Simulation summary

Calculations on Si nitride Si-N scission by HF (Si(NH$_2$)$_2$F-NHSiH$_3$ cluster, aqueous phase) (microsolvated by 4 extra waters, 1 mol/L etchant, associative route) with ωB97M-V/SMD//B3LYP-D4 (remark: this method missed its lab check; a structure keeps a stray imaginary mode; the vibrations don't confirm a saddle) yield an electronic energy of the fifth transition state relative to the separated reactants (H transfer) of -109.2 kJ/mol.